First-principles data

(cyclopentadienyl)tris(dimethylamido)hafnium adsorbed on a full inhibitor layer of aniline (bound by aniline → C6H6N* + ½ H2; 2.7 per nm²), less one molecule per cell, on bare W(110) slab (1.48 nm² surface unit cell, gas-phase pressure of 10 Pa) was studied in transition-state theory on r²SCAN+rVV10 (remark: not checked against measurements; its electronic state is in doubt; with estimated vibrations), where its log10 of the equilibrium fractional coverage by the intact molecule, ignoring reactions (250 °C) equals -4.8.
Within transition-state theory on rev-vdW-DF2//r²SCAN+rVV10, dicarbonyl(methylcyclopentadienyl)(nitrosyl)molybdenum adsorbed on a full inhibitor layer of (dimethylamino)trimethylsilane (bound by SiMe3(NMe2) + H* → SiC3H9* + C2H7N; 2.8 per nm²) on a-SiO2 (4.1 OH/nm²) (1.45 nm² surface unit cell, gas-phase pressure of 10 Pa) (remark: not checked against measurements; one patch of a glass that a learned potential made; the slab has a lower form; with estimated vibrations) is found to have a log10 of the equilibrium fractional coverage by the intact molecule, ignoring reactions (250 °C) of -10.0.
HfCl4 adsorbed on a full inhibitor layer of aniline (bound by aniline + OH* → C6H6N* + H2O; 4.2 per nm²), less one molecule per cell, on a-HfO2 (6.7 OH/nm²) (1.19 nm² surface unit cell, gas-phase pressure of 10 Pa) was studied in transition-state theory on rev-vdW-DF2//r²SCAN+rVV10 (remark: not checked against measurements; it binds more strongly between the inhibitors; one patch of a glass that a learned potential made; rates may be too high at low temperature; with estimated vibrations), where its log10 of the equilibrium fractional coverage by the intact molecule, ignoring reactions (250 °C) equals -8.7.
Within transition-state theory on rev-vdW-DF2//r²SCAN+rVV10, bis(ethylcyclopentadienyl)ruthenium adsorbed on a full inhibitor layer of 1-octanethiol (bound by OctSH → C8H17S* + ½ H2; 5.6 per nm²), less one molecule per cell, on bare TiN(100) (1.78 nm² cell, gas at 10 Pa) (remark: not checked against measurements; the reference layer relaxed to a lower form; with estimated vibrations) is found to have a log10 of the equilibrium fractional coverage by the intact molecule, ignoring reactions (250 °C) of -10.2.
H2 adsorbed on a full inhibitor layer of 2,2,6,6-tetramethyl-3,5-heptanedione (enol) (bound by Hthd → C11H19O2* + ½ H2; 1.9 per nm²) on bare Ru(0001) slab (1.57 nm² surface unit cell, gas-phase pressure of 10 Pa) was studied in transition-state theory on rev-vdW-DF2//r²SCAN+rVV10 (remark: r2SCAN+rVV10 missed its lab check on layers' densities and losses), where its log10 of the equilibrium fractional coverage by the intact molecule, ignoring reactions (250 °C) equals -6.0.